compound & symmetry & case & theory & calculated E$_{gap}$ [eV] & measured \\
\hline
BaHfSi3O9 & P-6c2 & - & HSE06@PBE & 6.53 & - \\
ordered Ga$_{0.5}$Al$_{0.5}$Sb & P3m1 & uniaxially strained by +1.5% along [11-20], zero transverse strain & revTPSS & 0.31 & - \\
Se & P3121 & +2.4% biaxial strain in the (0001) plane & GGA-PBE & 0.65 & unstrained Se (hexagonal, P3121): band gap = 1.74 eV (300 K, direct) \\
ordered Cd$_{0.5}$Zn$_{0.5}$S & P6$_{3}$mc & under biaxial strain of +2% in the (10-10) plane & PBE0@PBE & 2.97 & - \\